Simulation summary

* silicon-I, defect pair of silver on a lattice site and a hydrogen interstitial defect, charge -1, spin 1/2, about Cs symmetry, nucleus: Si with 4 Si at 2.35 to 2.36 Å, 3.8 Å from the atom with the most spin, mean of 2 alike, the lower in axial coupling's size of 2 such: PBEsol on HSE06 geometries (remark: not fully relaxed) site spin magnetisation (Voronoi-cell integration) 0.015 electrons
* 4H-SiC [P63mc], Cr on Si's site, 4H polytype, charge -2, spin 2, on the quasi-cubic site of Si, about C3v symmetry, nucleus: Si with 4 C at 1.83 to 1.91 Å, 3.07 Å from the atom with the most spin, mean of 3 alike: r²SCAN on HSE06 geometries site spin magnetisation (Voronoi-cell integration) 0.009 electrons
* beta-silicon nitride, substitutional gold impurity at the silicon site, charge 0, spin 1/2, about C1 symmetry, nucleus: Au with 4 N at 1.95 to 2.14 Å, part of the defect, 2.14 Å from the atom with the most spin: r²SCAN on HSE06 geometries (remark: the ground state is unsure) site spin magnetisation (Voronoi-cell integration) 0.283 electrons
* alpha-quartz SiO2 [P3221], Cr on Si's site, charge -2, spin 2, about C2 symmetry, nucleus: Cr with 4 O at 1.97 to 1.98 Å, part of the defect and with the most spin: HSE06 site spin magnetisation (Voronoi-cell integration) 3.679 electrons, s-projected spin magnetization within the atom's PAW sphere 0.045 electrons, p contribution to the site's PAW-sphere spin magnetisation 0.039 electrons, d-orbital spin population in the atom's PAW sphere 3.523 electrons
* zinc-blende Si<sub>0.5</sub>Ge<sub>0.5</sub> [F-43m], germanium-site vacancy, an ordered alloy, charge -2, spin 1, about D2d symmetry, nucleus: Si with 4 Ge at 2.40 to 2.41 Å, 4.19 Å from the atom with the most spin, mean of 8 alike: PBEsol on HSE06 geometries (remark: a lower, rearranged state exists; the state is in doubt) site spin magnetisation (Voronoi-cell integration) 0.018 electrons
* monoclinic hafnium oxide, defect pair of a substitutional carbon impurity at the oxygen site and a fluorine interstitial defect, charge 0, spin 1/2, on the O site with 3 Hf at a mean 2.08 Å, about C1 symmetry, nucleus: Hf with 7 O at 2.09 to 2.27 Å and 1 C at 2.21 Å, 2.21 Å from the atom with the most spin: PBEsol on HSE06 geometries (remark: a lower, rearranged state exists) site spin magnetisation (Voronoi-cell integration) -0.010 electrons
* rutile SnO2 [P42/mnm], F on O's site next to a vacancy of Sn, charge -2, spin 1/2, about C1 symmetry, nucleus: F with 2 Sn at 2.05 to 2.07 Å, part of the defect, 4.54 Å from the atom with the most spin: HSE06 site spin magnetisation (Voronoi-cell integration) 0.000 electrons